DFT results

Calculations on WNbRu4Co2 (Pmm2) with TM yield a calculated band gap of 0.00 eV.
Calculations on Hf6CoGa2 (P-62m, hexagonal) (under 8 GPa) with rSCAN yield a D(E) averaged from about 0.2 eV below to about 0.2 eV above EF of 0.977 states/eV per atom.
Calculations on Rb2CaSe2O8 (R-3m, rhombohedral) (-2.25% (0001) biaxial strain) with GLLB-SC yield an electron effective mass of 0.61 m_0.
Calculations on CdMnSi (P4/nmm, tetragonal) with HSE06 yield an E_f of 0.06 eV/atom.